formula; symmetry; system; functional; remark; result
potassium graphite; Fddd, #70; r2SCAN-relaxed structure, a < b < c; PBEsol + Boltzmann transport with a constant mean free path; not checked against measurements; "three-axis average of the transverse orbital MR at a field-mean free path product of 100 T nm 2.1 %; three-axis average of the transverse orbital MR at a field-mean free path product of 1000 T nm 63 %; orbital Δρ/ρ (B ∥ I, three-axis average, Bℓ = 100 T nm) 1.3 %; orbital Δρ/ρ (B ∥ I, three-axis average, Bℓ = 1000 T nm) 28 %"
low-density amorphous InGaZnO4 (5.24 g/cm³); -; "11 non-hydroxyl O atoms (those within 4 Å of the defect) at interstitial H (charge -1; as a hydroxyl; nearest metals Zn at 2.4 Å, Ga at 2.6 Å, In at 2.6 Å, In at 2.7 Å and Ga at 2.9 Å)"; DFT (r2SCAN); "not checked against measurements; a learned potential made the glass; metals trap two of the electrons, and in HSE06 such forms are almost never as stable as charge +1; without the cell's charged background, about 0.2 eV higher per unit of positive charge"; initial-state contribution to the mean oxygen 1s binding-energy shift from the same atoms in the absence of the defect 0.06 eV
Pd5Al3; Pbam, #55; -; RPBE//rev-vdW-DF2; counts from a falsely ferromagnetic state of an element; ΔEf -0.83 eV/atom
cubic indium phosphide; F-43m, #216; boron-hydrogen pair (B(In)–H(i)), most favourable atomic arrangement for each defect charge; DD-r²SCAN; -; "charge-state +1 relaxation volume, Fermi level pinned to the valence band edge -15.7 Å3; relaxation volume at charge +1, Fermi level at the bottom of the conduction band -1.7 Å3; dE_f/dε_∥ ((001) biaxial strain, tension positive, charge state +1, EF = E_VBM) 63 meV/%; dE_f/dε for uniaxial stress ∥ [110] (ε > 0 in tension, q = +1, EF = E_VBM, min. over orientations) -5 meV/%; formation energy change per unit tensile strain under [110] uniaxial stress, highest value over orientations, q = +1, EF at the valence band maximum 67 meV/%"